DFT results

With r2SCAN+rVV10, we obtain for the band of the O-H stretch of hydrogen-bonded OH bonded to Si (the lower in wavenumber of 2 such; one mode per cell) at the reacting site before the step O-H* + O-Hf(OH)3* → (O)2Hf(OH)2* + H2O (earlier: HfCl4 binds at O-H and loses Cl as HCl, then H2O replaces the grafted group's Cl with OH, releasing HCl (three times)) on SiO2 (amorphous, surface OH: 4.1 nm⁻²) (cell covering 1.5 square nanometres) (remark: one small patch, and a learned potential made the glass) a bond length averaged over the stretching bonds of 0.995 Å, a longitudinal Cartesian force constant between the bonded atoms of 34.7 eV/Å² and a H···O hydrogen-bond length of 1.64 Å.